{"formula": "cuprite-type silver oxide", "case": "(111) slab, 8.1 Å thick film", "xc": "LDA", "electron affinity (EA) [eV]": 4.9}
{"formula": "γ-gallium selenide", "sg": "R3m, rhombohedral", "case": "nanosheet, 1L", "xc": "rev-vdW-DF2", "cleaving energy [J m⁻²]": 0.3}
{"formula": "zinc-blende scandium nitride", "case": "Al substitutional on Sc, 1 in every 16 substituted", "xc": "PET-OMat-S+D3(BJ) (machine-learned potential)", "energy of substitution [eV]": 0.9}
{"formula": "cubic Pa₄S₇O", "sg": "P4̄3m, cubic", "xc": "PBEsol", "V/N [Å^3/atom]": 21}
{"formula": "CoRu", "sg": "R-3m", "case": "(11-20) surface, 5.2 Å film", "xc": "LDA", "net magnetization [μB/atom]": 0.6}
{"formula": "orthorhombic ordered AlP₀.₅As₀.₅", "sg": "Pmn2₁, orthorhombic", "case": "neutral As on the P site, 32 atoms per supercell, pure elements as reference", "xc": "PBEsol", "energy of formation [eV]": 0.3}
{"formula": "monoclinic ordered Ta₀.₅Nb₀.₅P", "sg": "Cm, monoclinic", "xc": "PET-OMat-S (machine-learned potential)", "Hill shear modulus [GPa]": 112.1, "Young's modulus (Voigt–Reuss–Hill average) [GPa]": 282.7, "Poisson's ratio (Hill)": 0.262, "polycrystalline longitudinal sound velocity [km/s]": 6.319, "transverse elastic wave velocity in the polycrystal [km/s]": 3.591, "elastic-constant Debye temperature T_D [K]": 471.3}
{"formula": "ilmenite-type magnesium metastannate", "sg": "R3̄, rhombohedral", "case": "(0001) slab, 18.8 Å thick film", "xc": "SevenNet-l3i5 (machine-learned potential)", "surface energy σ [J m⁻²]": 0.8}
{"formula": "orthorhombic tantalum pentoxide", "sg": "Pmmn, orthorhombic", "case": "(010) slab, 13.0 Å thick film", "xc": "PBEsol", "surface energy σ [J m⁻²]": 0.7}
{"formula": "trigonal ordered InP₀.₅Sb₀.₅", "sg": "P3m1, trigonal", "case": "(112̄0) slab, 8.9 Å thick film", "xc": "WC", "electron affinity (EA) [eV]": 3.8}
{"formula": "monoclinic Hf₂ZrS₆", "sg": "C2/m, monoclinic", "case": "nanosheet, 1L", "xc": "HSE06@PBE", "theoretical band-gap energy [eV]": 2.1}
{"formula": "Au2In3Sn", "sg": "R3m", "case": "(11-20) surface, 7.0 Å film", "xc": "PBE", "work function Φ [eV]": 4.0}
{"formula": "monoclinic ordered TiSi₀.₅Ge₁.₅", "sg": "C2, monoclinic", "case": "(100) slab, 8.7 Å thick film", "xc": "PBE", "work function Φ [eV]": 4.2}
{"formula": "D019 Fe₃Ga", "sg": "P6₃/mmc, hexagonal", "case": "(0001) slab, 6.2 Å thick film", "xc": "PW91", "work function Φ [eV]": 4.7}
{"formula": "SnGe3O8", "sg": "Immm", "xc": "LDA", "mixing enthalpy with respect to P42/mnm SnO₂ and P42/mnm GeO₂ [meV atom⁻¹]": 38.92}
{"formula": "trigonal gallium arsenide", "sg": "P3m1, trigonal", "case": "neutral Ga vacancy, Ga-rich limit, 36-atom supercell", "xc": "MACE-MPA-0+D3(BJ) (machine-learned potential)", "energy of formation [eV]": 2.5}
{"formula": "Ba2CuO2Te", "sg": "P4/mmm", "xc": "PBE", "electronic density of states near the Fermi level (within about 0.4 eV) [states/eV per atom]": 0.299}
{"formula": "monoclinic ordered W₀.₁₂₅Mo₀.₈₇₅N", "sg": "P2/m, monoclinic", "xc": "PET-OMAD-S (machine-learned potential)", "bulk modulus B_0 [GPa]": 348}
{"formula": "trigonal Zr₂VN₃", "sg": "P3̄m1, trigonal", "xc": "PBEsol", "remark": "doubtful", "cell length a [Å]": 3.134, "cell parameter along the c axis [Å]": 7.532}
{"formula": "monoclinic Pt₃Ag₂", "sg": "C2/m, monoclinic", "case": "Cd substitutional on Ag, 25% Cd substitution", "xc": "PBEsol", "electronic density of states near the Fermi level (within about 0.4 eV) [states/eV per atom]": 0.749}
{"formula": "Hf2SnGeO8", "sg": "Immm", "xc": "MACE-MPA-0 (machine-learned potential)", "bulk modulus B_0 [GPa]": 185}
{"formula": "rock-salt PbTe", "sg": "Fm-3m", "xc": "mBJ", "theoretical widest band gap in the vicinity of the Fermi level [eV]": 1.123, "theoretical HOMO-LUMO energy gap ΔE_HL [eV]": 1.123, "experiment": "band gap 0.31 eV (direct)"}
{"formula": "RuIrO4", "sg": "P-421m", "case": "(100) surface, 6.7 Å film", "xc": "PBEsol", "surface energy σ [J m⁻²]": 2.0}
{"formula": "rhombohedral ordered GaP₀.₂As₀.₈", "sg": "R3m, rhombohedral", "case": "(112̄0) slab, 7.9 Å thick film", "xc": "revTPSS", "VBM depth below vacuum [eV]": 5.0}